| crystal | case | functional | remark | transition level above valence band of amorphous Al2O3 (+1/0) [eV] |
|---|---|---|---|---|
| O_i near the a-Al₂O₃/a-SiO₂ interface | depth 0.5 Å in amorphous Al₂O₃ measured from interface 2, bonds to 1 O and 1 Si in the +1 charge state and to 1 Al and 1 Si in the -2 state | DFT (r2SCAN) | one site in one model; the glass itself may hold the carrier; not converged with the cell's size; the same calculation in HSE06 missed its lab check | 0.17 |